Calculated properties

At the GGA-PBEsol level, W3GaAl3Ge2 in C2 shows a calculated E_gap of 0.00 eV.

According to DFT-LDA, a two-dimensional (2D) nanosheet of TaPtSe5 in Cmcm (1 layer) has a calculated E_gap of 0.00 eV.

According to r²SCAN+SOC, La2PtGa(100) surface in P2_1/m (5.7 Å film) has a calculated E_gap of 0.00 eV.

At the r²SCAN level, ZrF4(001) surface in P2_1/c (7.7 Å film) shows a calculated E_gap of 5.57 eV.

According to HISS, a (100)-oriented slab of MgRuGa (about 10 Å thick (on the ordered crystal's own axes)) has a calculated E_gap of 0.00 eV.

According to mTASK, Y3Rh(100) surface in Pnma (10.6 Å film) has a calculated E_gap of 0.00 eV. As measured, bulk Y3Rh (Pnma) has a band gap of 0 eV (a metal, no gap).

At the HSE level, Pd4AuIn(100) surface in C2/m (16.8 Å film) shows a calculated E_gap of 0.00 eV.

According to HSE, Au2Sn(101) surface in I4/mmm (6.8 Å film) has a calculated E_gap of 0.00 eV.

According to HSE, Hf4RuRh3(100) surface in I4/mmm (11.3 Å film) has a calculated E_gap of 0.00 eV.

According to DFT-LDA, the (110) surface of CaHf4Zn5 in P4/mmm (4.7 Å film) has a calculated E_gap of 0.00 eV.

According to vdW-DF-C09, MgZrRhIn(110) surface in F-43m (7.0 Å film) has a calculated E_gap of 0.00 eV.

At the HSE level, the (110) surface of MgPd2Cu in Fm-3m (6.4 Å film) shows a calculated E_gap of 0.00 eV.